polar orthorhombic HfO2 (Pca2_1), In-for-Hf substitution (In(Hf)), charge +1, spin 1, about C1 symmetry, nucleus: O with 2 Hf at 2.12 to 2.18 Å, 1 In at 2.33 Å and 1 O at 2.42 Å, with the most spin by r2SCAN on HSE06 geometries (remark: a lower, rearranged state exists; the electron may be partly the host's own) => quadrupole coupling eQVzz/h of ¹⁷O -9.88 MHz, net spin on the atom (in its Voronoi cell) 0.619 electrons